First-principles data

compound & space group & system & method & remark & result \\
\hline
RhMgRbCl6(11-20) surface & No. 149 & 6.2 Å thick layer & TM & - & electron affinity 5.7 eV \\
CoFe3Si4 & No. 146 & Cu substitutional on Fe (Cu_Fe), 1/12 substitution & DFT-PBEsol & - & cell length a 6.241 angstrom; unit-cell edge length c 7.651 angstrom; average nearest-neighbor distance at the 13-coordinate dopant site 2.546 angstrom; lattice volume change on a per-atom basis 0.518 % \\
W2MoN3 & P1 & neutral Mo vacancy, 36-atom cell, from the pure elements & DFT-PBEsol & - & formation energy E_f -1.7 eV \\
Sc5CN4 & I4/m & (100) surface, 10.7 Å film & DFT-r2SCAN & - & average nearest-neighbor distance 2.162 angstrom; vertical distance between the film's topmost and bottommost nuclei 9.863 angstrom; minimum nearest-neighbour distance 2.052 angstrom \\
V3Al2C & P4132 & Cd substituting for Al, 1 in 8 & DFT-PBEsol & - & substitution energy E_sub 1.2 eV \\
Al3Ga2InP6(100) surface & No. 5 & 5.9 Å thick layer & N12-SX & - & calculated band gap 1.2 eV \\
Sb4S2SeTe3 & Cm & sheet, 2 layers & PET-OMat-S+D3(BJ) (machine-learned potential) & - & cleaving energy 0.4 J m⁻² \\
MgBe2Se3 & Cc & (010) surface, 17.3 Å film & revTPSS & - & ionization energy 5.9 eV \\
Sn5Ge7 & P3 & As substituting for Ge (next to 4 Sn), 1 in 21 & DFT-r2SCAN & - & density of electronic states g(E) within roughly 0.4 eV on either side of the Fermi level 0.183 states/eV per atom \\
Zr3CuAl3Si2 & P-62m & (10-10) surface, 5.8 Å film & DFT-r2SCAN & - & calculated band gap 0.0 eV \\
stannite SnHgCu2Se4 & - & B substitutional on Sn (B_Sn), 1/4 substitution & BEEF-vdW & - & substitution energy E_sub 1.5 eV \\
Mo2TaTi2(0001) surface & No. 166 & 4.6 Å thick layer & EAM (force field) & - & γ_surf 1.8 J m⁻² \\
delafossite CuLaO2 & - & Eu substitutional on La (Eu_La), dopant: Eu, 25% & HISS & - & calculated HOMO-LUMO gap 3.571 eV; net spin magnetization integrated over the cell 6 μB; maximum local spin moment 5.965 μB \\
TiCaN2(100) surface & No. 59 & 9.0 Å thick layer & HISS & - & electron affinity 1.4 eV \\
RhZrAs & No. 216 & - & DFT-PBEsol & - & bulk modulus B0 163 GPa \\
RbScS2 & R-3m & - & PET-OMat-S (machine-learned potential) & - & formation energy -1.7 eV/atom \\
PtTiSc & No. 189 & - & rVV10+SOC & - & volume per atom 19 Å³/atom \\
NbRhO4(100) surface & No. 109 & 10.1 Å thick layer & WC & doubtful: it includes the strain energy of another functional's geometry & γ_surf 1.2 J m⁻² \\
Sn4Se4S & Cm & - & MACE-MPA-0 (machine-learned potential) & - & formation energy -0.4 eV/atom \\
Mo3NbSe6Te2 & No. 1 & P substitutional on Se (P_Se) (site 1 of 6), 1/12 substitution & r²SCAN+D3(BJ) & - & cell length a 3.368 angstrom; b-axis length 5.880 angstrom; unit-cell edge length c 13.64 angstrom; average nearest-neighbor distance at the 3-coordinate dopant site 2.412 angstrom; lattice volume change on a per-atom basis -1.167 % \\
Ag4Sr2SbAs3 & No. 21 & P substitutional on As (P_As) (8-fold site), 1/9 substitution & DFT-HSE06 & - & substitution energy E_sub 0.5 eV \\
ZnTiN2 & I-42d & neutral Zn vacancy, 40-atom cell, from the pure elements & DFT-HSE06 & doubtful: it includes the strain energy of another functional's geometry & formation energy E_f 6.1 eV \\
LiK2As & No. 63 & neutral As vacancy (V_As), calculated in a cell of 32 atoms & DFT (LDA) & - & calculated largest energy gap near the Fermi level 0.463 eV; calculated HOMO-LUMO gap 0.000 eV \\
TaGaO4(010) surface & No. 60 & 5.8 Å thick layer & DFT-HSE06 & - & average nearest-neighbor distance 1.857 angstrom; vertical distance between the film's topmost and bottommost nuclei 4.450 angstrom; minimum nearest-neighbour distance 1.838 angstrom \\